ordered Hf0.5Zr2Ti0.5Sn (C2/m)
functional: r2SCAN
avg. distance from Zr to its 12 NNs: 3.120 Å
avg. distance from Hf to its 12 NNs: 3.120 Å